{"formula": "tetragonal TlSe", "sg": "I4/mcm", "xc": "hybrid DFT (HSE06)", "computed band gap [eV]": 0.74, "observed": "band gap 0.74 eV (298 K)"}
{"formula": "ZnTe (zinc telluride)", "case": "(110) slab, 6.6 Å slab", "xc": "GLLB-SC", "computed band gap [eV]": 2.90, "observed": "bulk ZnTe (zincblende, F-43m): band gap 2.28 eV (300 K)"}
{"formula": "Ga2 P1 Sb1", "sg": "Pmn2₁, orthorhombic", "case": "(100) slab, 4.1 Å slab", "xc": "PBE+D3(BJ)", "computed band gap [eV]": 1.64}
{"formula": "AlBNAs", "sg": "Cm", "xc": "DFT (PBEsol)", "computed band gap [eV]": 0.00}